First-principles data

Ta₄Mo₅ (space group P-3m1) was studied in DFT-PBEsol, where its calculated band gap equals 0.00 eV.